tetragonal RuIrLa₄Ca₄ (I4/mmm, no. 139), +1% equibiaxial strain in (001), other strain components zero; PET-OMat-S (machine-learned potential) (remark: without LO-TO splitting); top zone-centre optical mode 214 cm^-1
Nb3Ru6Mn2Fe (Immm); hybrid DFT (HSE06); calculated band gap Eg 0.00 eV
cubic ZnCs₂GeCl₆ (Fm-3m, no. 225); PET-OMAD-S (machine-learned potential); VRH shear modulus G 17.38 GPa; Young's modulus (Voigt–Reuss–Hill average) 44.60 GPa; Poisson's ratio from the Hill-averaged bulk and shear moduli 0.283; longitudinal acoustic velocity (polycrystalline average) 3.840 km s⁻¹; aggregate shear-wave velocity VS 2.113 km s⁻¹; Debye characteristic temperature from elastic data 235.8 K
orthorhombic HgAg₂SiSe₄ (Pmn2₁, no. 31); DFT (r2SCAN); lowest zone-centre optic mode frequency (negative when imaginary) 12.76 cm^-1
Fe4SiGe3 (Im-3m); vdW-DF2; mean atomic volume 12.7 Å3/atom
orthorhombic Al₃Ca₂ (Fdd2, no. 43); DFT (r2SCAN); ΔHf -0.28 eV/atom
trigonal TiHfN (P3m1, no. 156); hybrid DFT (HSE06); ΔHf -1.29 eV/atom
Mg3SnS4 (P4/mmm), +3.6% shear strain between [100] and [001]; CHGNet 0.3.0 (machine-learned potential); lowest zone-centre optic mode frequency (negative when imaginary) -25.13 cm^-1